DFT results

layered Al-doped Pca2₁ HfO2, Al on 6.25% of cation sites filling adjacent cation planes ⊥ b in turn, with compensating vacancies on 1.56% of O sites, fully relaxed (zero stress), Hf30Al2O63 supercell, single ferroelectric domain, Voigt axes 1 ∥ long lattice vector and 3 ∥ P counted from fluorite / DFT (PBEsol) (remark: not checked against measurements) / 33 component of the piezoelectric strain tensor d: -2.6 pm/V / 31 component of the piezoelectric strain tensor d: -5.6 pm/V / 32 component of the piezoelectric strain tensor d: -1.3 pm/V / 15 component of the piezoelectric strain tensor d: -4.5 pm/V / 24 component of the piezoelectric strain tensor d: 8.5 pm/V / d33,f of a substrate-clamped film along the c axis: -4.30 pm/V